First-principles data

* amorphous InGaZnO$_4$ cooled from the melt at 3 K/ps, O atom (bonded to 1 In and 2 Zn; 3.18 Å from the defect) at interstitial H (charge -1; as H on metal; nearest metals Zn at 1.7 Å, Ga at 1.8 Å, Ga at 3.0 Å, Zn at 3.3 Å and Ga at 3.3 Å): r²SCAN (remark: not checked against measurements; a learned potential made the glass; usually not the lowest form at this charge; includes a lasting rearrangement of the glass; without the cell's charged background, about 0.2 eV higher per unit of positive charge; with the core hole its sign may differ) initial-state contribution to the O 1s binding energy shift from the average over O atoms in the defect-free film -0.95 eV, initial-state ΔBE(O 1s) vs. the same atom without the defect -0.03 eV
* amorphous In-Ga-Zn oxide (In:Ga:Zn = 10:1:1), O atom (bonded to 3 In and 1 Zn; 3.79 Å from the defect) at an O vacancy holding two H (charge +2; as one H on metal and a hydroxyl; the missing O was bonded to 4 In; nearest metals In at 2.1 Å, In at 2.2 Å, In at 2.3 Å, In at 2.3 Å and In at 3.4 Å): r²SCAN (remark: not checked against measurements; a learned potential made the glass; without the cell's charged background, about 0.2 eV higher per unit of positive charge; with the core hole its sign may differ) initial-state contribution to the O 1s binding energy shift from the average over O atoms in the defect-free film -0.24 eV, initial-state ΔBE(O 1s) vs. the same atom without the defect -0.02 eV
* non-crystalline In–Ga–Zn oxide with [In]:[Ga]:[Zn] = 4:1:1, O atom (bonded to 2 In and 2 Ga; 3.11 Å from the defect) at an O vacancy (charge 0; the missing O was bonded to 2 In and 2 Ga; nearest metals Ga at 1.5 Å, Ga at 1.7 Å, In at 2.3 Å, In at 2.4 Å and Ga at 3.4 Å): r²SCAN (remark: not checked against measurements; a learned potential made the glass; the structure isn't a minimum in HSE06; with the core hole its sign may differ) initial-state contribution to the O 1s binding energy shift from the average over O atoms in the defect-free film 0.49 eV, initial-state ΔBE(O 1s) vs. the same atom without the defect 0.08 eV